r²SCAN with a full core hole gives an O atom (neighbours Zn at 1.87 Å (which has 3 O), Zn at 1.95 Å (4 O), Ga at 2.04 Å (3 O); 2.96 Å from the defect) at an O vacancy (charge 0; the missing O was bonded to 1 In and 2 Ga; nearest metals Ga at 1.5 Å, In at 1.9 Å, Ga at 2.7 Å, Zn at 3.2 Å and Zn at 3.3 Å) in amorphous InGaZnO4 of low density (4.75 g/cm³) (remark: such values missed their lab check; a learned potential made the glass) an O K-edge onset energy relative to that of the same atom in the defect-free cell of -0.67 eV and an E_centroid(with defect) − E_centroid(without defect) for the same atom's O K-edge absorption of 0.09 eV.